DFT results

crystal; space group; case; theory; remark; result; experiment
CuHg2InS4; Pmn2_1; -; HSE06 with spin-orbit coupling where it matters, at 300 K; -; hole density-of-states effective mass (HSE06) 1.29 mₑ; -
alpha-praseodymium metaborate; -; -; r2SCAN; 4f moments left out; magnetization M 0.00 Bohr magnetons per atom; -
Ba2Lu2O5; Pbam; -; r2SCAN; -; "shear modulus of elasticity 42 GPa; E 109 GPa"; -
GeNbTe6; P-1; -; r2SCAN+rVV10; -; average volume per atom 29.4 Å3/atom; -
WNi3; Pmmn; (021) surface, no spin; r2SCAN+rVV10; -; electron work function 5.07 eV; -
CaMgGeO4; Pnma; (100) surface; r2SCAN; with the H2O split; "adsorption energy of H2O at a cation site -1.30 eV; relative energy of adsorption ΔEad(H2O) − ΔEad(NH3) at a surface metal or metalloid ion -0.26 eV"; -
(1 0 0) Cu2HgSe2SiTe2 surface; C2; -; HSE06, as a correction to r2SCAN+rVV10; -; "ionisation energy calculated with HSE06 4.93 eV; electron affinity χ of the lowest-energy surface calculated with HSE06 3.95 eV"; -
TlLa3O6; Cmc21; -; HSE06; -; computed E_gap 3.33 eV; -
Cd8CoTe32Zn23; P-42m; -; r2SCAN+rVV10; -; "shear modulus of elasticity 21 GPa; E 55 GPa"; -
AuHf2; I4/mmm; -; r2SCAN; -; "shear modulus of elasticity 65 GPa; E 170 GPa"; -
CoNiSi4; R-3m; -; r2SCAN; -; average volume per atom 12.6 Å3/atom; -
CaCu4Ga2; P42/mnm; -; r2SCAN; -; "shear modulus of elasticity 36 GPa; E 95 GPa"; -
(2 1 1) OTi3Zn2 surface; P4_132; -; r2SCAN; -; surface energy 1.98 J/m^2; -
Ba4SbAsO; I4mm; -; r2SCAN+rVV10; -; incompressibility 39 GPa; -
PbFCl-type lanthanum fluoride selenide; -; -; r2SCAN; -; "shear modulus of elasticity 41 GPa; E 107 GPa"; -
Ti4As3; I-43d; (100) surface; r2SCAN; -; electron work function 4.17 eV; -
MnPd3; P4/mmm; -; r2SCAN; -; "theoretical density 10.51 g/cm3; energy relative to the most stable decomposition products 33 meV/atom; cohesive energy per atom 4.21 eV atom⁻¹; N(EF) 0.54 per eV per atom"; -
AuLaSb2; P4/nmm; -; r2SCAN; -; "theoretical density 9.07 g/cm3; cohesive energy per atom 3.98 eV atom⁻¹; N(EF) 0.24 per eV per atom"; -
tricopper silicide; P6_3/mmc; N_i; r2SCAN; -; "binding energy of an extra nitrogen atom to the host lattice -1.84 eV; relaxation volume of one N interstitial 11.9 Å3; net spin moment change of the simulation cell after inserting one nitrogen atom 0.00 μB"; -
BaMgO5Tb2; Immm; -; HSE06; 4f levels left out; computed smallest direct gap 4.44 eV; -
Ca2GaSe4; P2_1/c; -; HSE06; -; computed E_gap 1.48 eV; -
FeCo2Ge2; Pmma; -; r2SCAN; -; ΔHf -0.06 eV atom⁻¹; -
clinopyroxene magnesium metagermanate; -; -; r2SCAN; -; "theoretical density 4.43 g/cm3; energy relative to the most stable decomposition products -8 meV/atom; cohesive energy per atom 5.17 eV atom⁻¹"; MgGeO3 (ilmenite, R-3): density 4.97 g/cm³
Cs2S3Si; C2/m; -; r2SCAN+rVV10; -; magnetization M 0.00 Bohr magnetons per atom; -